Within HISS, a near-interfacial H_i defect in the SiO$_2$-on-4H-SiC(1$\bar{1}$00) structure (host a-SiO$_2$, depth from interface 2: 1.8 Å, bonded neighbors: 1 O at q = +1, 1 C at q = -1) (remark: one site in one model; the H stays a proton, with its electrons on the stack's own atoms; the same calculation in HSE06 missed its lab check) is found to have a transition level above valence band of 4H-SiC (+1/0) of 1.12 eV.